First-principles data

formula & space group & method & misfit strain for the best symmetry-preserving match to MgO(001) [%] & minimum matching area on MgO(001) within 2% lattice mismatch [Å²] & misfit strain for the best simple symmetry-preserving match to MgO(001) [%] & epitaxial strain on MgO(001) (best simple match) [%] \\
\hline
Mn$_4$Fe$_{10}$AlB$_4$ & P$\bar{4}$m2 & r2SCAN & 1.3 & 9 & 1.3 & 1.3 \\